Formula & Method & Remark & Average Z*(Al) [e] & Average Z*(Hf) [e] & Average Z*(O) [e] & Average Z*(Si) [e] & Average Z*(Zr) [e] \\
\hline
a-Hf$_{0.6}$Al$_{0.16}$Zr$_{0.16}$Si$_{0.08}$O$_{1.92}$ & r²SCAN+rVV10 & a learned potential made the glass & 3.03 & 4.93 & -2.36 & 3.51 & 4.98 \\